First-principles data

Crystal, Space group, Case, Functional, "Shortest Sb–P bond length, q = +2 [Å]", Antimony displacement from the lattice site in the +2 charge state [Å], "Shortest Sb–P bond length, q = +1 [Å]", Antimony displacement from the lattice site in the +1 charge state [Å], "Shortest Sb–P bond length, q = 0 [Å]", Antimony displacement from the lattice site in the 0 charge state [Å]
InAlP2, P-4m2, Sb on In's site, r2SCAN, 2.52, 0.00, 2.61, 0.01, 2.68, 0.04